{"formula": "amorphous In-Ga-Zn-O (In:Ga:Zn = 3:1:2)", "case": "Ga atom (bonded to 4 O; 3.17 Å from the defect) at interstitial H (charge -1; as a hydroxyl; nearest metals Zn at 2.4 Å, Zn at 2.5 Å, Ga at 2.9 Å, Ga at 3.2 Å and In at 3.3 Å)", "xc": "r2SCAN", "remark": "such values missed their lab check; a learned potential made the glass; it may ionize in a larger cell; metals trap two of the electrons, and in HSE06 such forms are almost never as stable as charge +1; includes a lasting rearrangement of the glass", "quadrupole coupling C_Q of ⁷¹Ga [MHz]": 20.1, "field-gradient asymmetry η": 0.69}
{"formula": "amorphous indium-gallium oxide (1:5 In:Ga)", "case": "Ga atom (bonded to 4 O; 3.90 Å from the defect) at interstitial H (charge -1; as a hydroxyl; nearest metals Ga at 2.6 Å, Ga at 2.6 Å, Ga at 2.8 Å, Ga at 2.8 Å and In at 3.0 Å)", "xc": "LAK on r2SCAN geometries", "remark": "such values missed their lab check; a learned potential made the glass; the structure isn't a minimum in HSE06; metals trap two of the electrons, and in HSE06 such forms are almost never as stable as charge +1; includes a lasting rearrangement of the glass; the sign means little, as η is near 1", "quadrupole coupling C_Q of ⁷¹Ga [MHz]": 18.7}
{"formula": "amorphous In-Ga-Zn-O (In:Ga:Zn = 2:3:1)", "case": "Ga atom (bonded to 4 O; 2.57 Å from the defect) at interstitial H (charge +1; as a hydroxyl; nearest metals Ga at 2.5 Å, Ga at 2.6 Å, Ga at 2.6 Å, Zn at 2.7 Å and In at 2.8 Å)", "xc": "HSE06 on r2SCAN geometries", "remark": "such values missed their lab check; a learned potential made the glass; the sign means little, as η is near 1", "quadrupole coupling C_Q of ⁷¹Ga [MHz]": 17.9}
{"formula": "amorphous In-Ga oxide (In:Ga = 1:1)", "case": "Ga atom (bonded to 4 O at 1.85 to 1.90 Å) (the lower in coupling of 2 such), defect-free, quenched sample 7", "xc": "r2SCAN", "remark": "such values missed their lab check; a learned potential made the glass", "quadrupole coupling C_Q of ⁷¹Ga [MHz]": 12.6, "field-gradient asymmetry η": 0.86}
{"formula": "amorphous In-Ga-Zn-O (In:Ga:Zn = 2:1:2)", "case": "Ga atom (bonded to 5 O at 1.88 to 2.05 Å), defect-free, melt-quenched sample 6", "xc": "r2SCAN", "remark": "such values missed their lab check; a learned potential made the glass", "quadrupole coupling C_Q of ⁷¹Ga [MHz]": -13.2, "field-gradient asymmetry η": 0.76}
{"formula": "amorphous gallium-zinc oxide (2:1 Ga:Zn)", "case": "Ga atom (bonded to 5 O; 3.46 Å from the defect) at an O vacancy (charge +2; the missing O was bonded to 2 Ga and 1 Zn; nearest metals Ga at 1.9 Å, Ga at 2.1 Å, Zn at 2.5 Å, Ga at 3.4 Å and Ga at 3.5 Å)", "xc": "r2SCAN", "remark": "such values missed their lab check; a learned potential made the glass", "quadrupole coupling C_Q of ⁷¹Ga [MHz]": 7.2, "field-gradient asymmetry η": 0.53}
{"formula": "a-Ga₂O₃", "case": "Ga atom (with a share of the trapped electrons; neighbours O at 1.88, 1.92 and 2.06 Å; nearest metal Ga at 2.54 Å; 1.38 Å from the defect) at an O vacancy holding one H (charge -1; as H on metal; the missing O was bonded to 3 Ga; nearest metals Ga at 1.4 Å, Ga at 1.5 Å, Ga at 2.6 Å, Ga at 2.8 Å and Ga at 3.4 Å)", "xc": "LAK on r2SCAN geometries", "remark": "such values missed their lab check; a learned potential made the glass; the structure isn't a minimum in HSE06; metals trap two of the electrons", "quadrupole coupling C_Q of ⁷¹Ga [MHz]": 28.9, "field-gradient asymmetry η": 0.47}
{"formula": "amorphous gallium-zinc oxide (5:1 Ga:Zn)", "case": "Ga atom (bonded to 4 O; 3.37 Å from the defect) at an O vacancy holding two H (charge 0; as two H on metals; the missing O was bonded to 3 Ga; nearest metals Ga at 1.8 Å, Ga at 2.1 Å, Ga at 2.2 Å, Ga at 3.1 Å and Zn at 3.4 Å)", "xc": "r2SCAN", "remark": "such values missed their lab check; a learned potential made the glass", "quadrupole coupling C_Q of ⁷¹Ga [MHz]": 7.4, "field-gradient asymmetry η": 0.26}
{"formula": "amorphous In-Ga-Zn-O (In:Ga:Zn = 1:3:2)", "case": "Ga atom (bonded to 4 O; 3.56 Å from the defect) at an O vacancy holding one H (charge -1; as H on metal; the missing O was bonded to 2 Ga and 1 Zn; nearest metals Ga at 1.5 Å, Ga at 1.7 Å, Zn at 2.3 Å, Ga at 3.2 Å and Ga at 3.3 Å)", "xc": "LAK on r2SCAN geometries", "remark": "such values missed their lab check; a learned potential made the glass; metals trap two of the electrons, and in HSE06 such forms are almost never as stable as charge +1", "quadrupole coupling C_Q of ⁷¹Ga [MHz]": -8.0}
{"formula": "amorphous indium-gallium oxide (2:1 In:Ga)", "case": "Ga atom (bonded to 4 O at 1.81 to 1.95 Å), defect-free, melt-quenched sample 7", "xc": "HSE06 on r2SCAN geometries", "remark": "such values missed their lab check; a learned potential made the glass; the sign means little, as η is near 1", "quadrupole coupling C_Q of ⁷¹Ga [MHz]": -22.5}
{"formula": "amorphous In-Ga-Zn oxide (In:Ga:Zn = 1:4:1)", "case": "Ga atom (bonded to 6 O at 1.89 to 2.24 Å), defect-free, quenched sample 8", "xc": "HSE06 on r2SCAN geometries", "remark": "such values missed their lab check; a learned potential made the glass", "quadrupole coupling C_Q of ⁷¹Ga [MHz]": -20.3}
{"formula": "amorphous gallium-zinc oxide (1:1 Ga:Zn)", "case": "Ga atom (bonded to 4 O; 3.56 Å from the defect) at an O vacancy (charge +2; the missing O was bonded to 2 Ga and 1 Zn; nearest metals Zn at 2.5 Å, Ga at 2.9 Å, Ga at 2.9 Å, Zn at 2.9 Å and Ga at 3.1 Å)", "xc": "HSE06 on r2SCAN geometries", "remark": "such values missed their lab check; a learned potential made the glass; includes a lasting rearrangement of the glass", "quadrupole coupling C_Q of ⁷¹Ga [MHz]": 16.0}
{"formula": "amorphous gallium-zinc oxide (1:2 Ga:Zn)", "case": "Ga atom (bonded to 4 O; 3.35 Å from the defect) at an O vacancy with one H 4.0 Å away (charge -1; as H on metal; the missing O was bonded to 1 Ga and 2 Zn; the metals nearest to the vacant site are Zn at 1.4 Å, Zn at 1.7 Å, Ga at 2.1 Å, Ga at 3.1 Å and Zn at 3.2 Å)", "xc": "LAK on r2SCAN geometries", "remark": "such values missed their lab check; a learned potential made the glass; metals trap two of the electrons, and in HSE06 such forms are almost never as stable as charge +1; the sign means little, as η is near 1", "quadrupole coupling C_Q of ⁷¹Ga [MHz]": -15.7}
{"formula": "amorphous InGaZnO₄ with a low mass density of 4.75 g cm⁻³", "case": "Ga atom (bonded to 4 O; 3.68 Å from the defect) at an O vacancy holding two H (charge 0; as two H on metals; the missing O was bonded to 1 In and 3 Zn; nearest metals Zn at 1.8 Å, In at 1.9 Å, Zn at 2.0 Å, Zn at 3.2 Å and Zn at 3.2 Å)", "xc": "r2SCAN", "remark": "such values missed their lab check; a learned potential made the glass; includes a lasting rearrangement of the glass", "quadrupole coupling C_Q of ⁷¹Ga [MHz]": 25.9, "field-gradient asymmetry η": 0.19}
{"formula": "amorphous In-Ga-Zn-O (In:Ga:Zn = 2:1:3)", "case": "Ga atom (bonded to 4 O; 3.19 Å from the defect) at interstitial H (charge -1; as a hydroxyl; nearest metals Zn at 2.1 Å, Zn at 2.3 Å, Zn at 2.4 Å, In at 2.5 Å and In at 2.7 Å)", "xc": "LAK on r2SCAN geometries", "remark": "such values missed their lab check; a learned potential made the glass; the structure isn't a minimum in HSE06; metals trap two of the electrons, and in HSE06 such forms are almost never as stable as charge +1; includes a lasting rearrangement of the glass", "quadrupole coupling C_Q of ⁷¹Ga [MHz]": 13.4}
{"formula": "amorphous In-Ga-Zn-O (In:Ga:Zn = 1:3:6)", "case": "Ga atom (bonded to 4 O; 2.67 Å from the defect) at interstitial H (charge -1; as a hydroxyl; nearest metals Zn at 2.6 Å, Zn at 2.6 Å, Zn at 2.6 Å, Ga at 2.7 Å and Zn at 2.7 Å)", "xc": "r2SCAN", "remark": "such values missed their lab check; a learned potential made the glass; metals trap two of the electrons, and in HSE06 such forms are almost never as stable as charge +1; includes a lasting rearrangement of the glass", "quadrupole coupling C_Q of ⁷¹Ga [MHz]": -17.2, "field-gradient asymmetry η": 0.56}
{"formula": "amorphous In-Ga-Zn-O (In:Ga:Zn = 1:2:1)", "case": "Ga atom (bonded to 4 O; 3.65 Å from the defect) at an O vacancy holding one H (charge -1; as H on metal; the missing O was bonded to 2 In and 1 Ga; nearest metals Zn at 1.6 Å, Ga at 1.7 Å, In at 2.3 Å, In at 2.5 Å and In at 3.7 Å)", "xc": "r2SCAN", "remark": "such values missed their lab check; a learned potential made the glass; metals trap two of the electrons, and in HSE06 such forms are almost never as stable as charge +1", "quadrupole coupling C_Q of ⁷¹Ga [MHz]": 9.7, "field-gradient asymmetry η": 0.21}
{"formula": "amorphous indium-gallium oxide (1:2 In:Ga)", "case": "Ga atom (bonded to 5 O; 3.78 Å from the defect) at interstitial H (charge -1; as H on metal; nearest metals Ga at 1.6 Å, In at 2.5 Å, Ga at 2.7 Å, Ga at 2.8 Å and In at 3.5 Å)", "xc": "HSE06 on r2SCAN geometries", "remark": "such values missed their lab check; a learned potential made the glass; usually not the lowest form at this charge; includes a lasting rearrangement of the glass", "quadrupole coupling C_Q of ⁷¹Ga [MHz]": 13.2}
{"formula": "amorphous In-Ga-Zn-O (In:Ga:Zn = 4:2:3)", "case": "Ga atom (neighbours O at 1.81, 1.84 and 1.90 Å; H at 1.59 Å; nearest metal Zn at 2.95 Å; 1.59 Å from the defect) at an O vacancy holding one H (charge -1; as H on metal; the missing O was bonded to 2 In and 1 Ga; nearest metals In at 1.8 Å, In at 1.8 Å, Ga at 2.1 Å, In at 3.1 Å and Ga at 3.2 Å)", "xc": "HSE06 on r2SCAN geometries", "remark": "such values missed their lab check; a learned potential made the glass; it may ionize in a larger cell; metals trap two of the electrons, and in HSE06 such forms are almost never as stable as charge +1", "quadrupole coupling C_Q of ⁷¹Ga [MHz]": 31.1, "field-gradient asymmetry η": 0.43}
{"formula": "amorphous In-Ga-Zn oxide (In:Ga:Zn = 3:2:1)", "case": "Ga atom (bonded to 4 O; 3.48 Å from the defect) at an O vacancy (charge 0; the missing O was bonded to 1 In, 1 Ga and 1 Zn; nearest metals Zn at 1.5 Å, Ga at 1.7 Å, In at 2.5 Å, In at 3.1 Å and Ga at 3.4 Å)", "xc": "LAK on r2SCAN geometries", "remark": "such values missed their lab check; a learned potential made the glass; the sign means little, as η is near 1", "quadrupole coupling C_Q of ⁷¹Ga [MHz]": -22.9}
{"formula": "amorphous In-Ga-Zn-O (In:Ga:Zn = 2:1:1)", "case": "Ga atom (bonded to 5 O; 3.84 Å from the defect) at an O vacancy with one H 2.6 Å away (charge -1; as H on metal; the missing O was bonded to 1 In, 1 Ga and 2 Zn; the metals nearest to the vacant site are Ga at 1.6 Å, In at 1.7 Å, Zn at 2.2 Å, Zn at 2.3 Å and Zn at 3.6 Å)", "xc": "r2SCAN", "remark": "such values missed their lab check; a learned potential made the glass; metals trap two of the electrons, and in HSE06 such forms are almost never as stable as charge +1; the sign means little, as η is near 1", "quadrupole coupling C_Q of ⁷¹Ga [MHz]": 12.2, "field-gradient asymmetry η": 0.95}
{"formula": "amorphous In-Ga-Zn-O (In:Ga:Zn = 1:1:4)", "case": "Ga atom (with a share of the trapped electrons; neighbours O at 1.86, 1.88 and 2.05 Å; nearest metal Zn at 2.41 Å; 2.38 Å from the defect) at an O vacancy holding one H (charge -1; as H on metal; the missing O was bonded to 2 Ga and 2 Zn; nearest metals Zn at 1.3 Å, Ga at 1.9 Å, Ga at 2.4 Å, Zn at 2.5 Å and Zn at 2.9 Å)", "xc": "LAK on r2SCAN geometries", "remark": "such values missed their lab check; a learned potential made the glass; metals trap two of the electrons, and in HSE06 such forms are almost never as stable as charge +1", "quadrupole coupling C_Q of ⁷¹Ga [MHz]": -30.9, "field-gradient asymmetry η": 0.69}
{"formula": "amorphous In-Ga-Zn oxide (In:Ga:Zn = 3:1:1)", "case": "Ga atom (bonded to 5 O; 3.82 Å from the defect) at an O vacancy holding two H (charge 0; as two H on metals; the missing O was bonded to 1 In and 2 Ga; nearest metals Ga at 2.0 Å, Ga at 2.2 Å, In at 2.7 Å, In at 3.4 Å and In at 3.6 Å)", "xc": "r2SCAN", "remark": "such values missed their lab check; a learned potential made the glass; the sign means little, as η is near 1", "quadrupole coupling C_Q of ⁷¹Ga [MHz]": 17.6, "field-gradient asymmetry η": 0.91}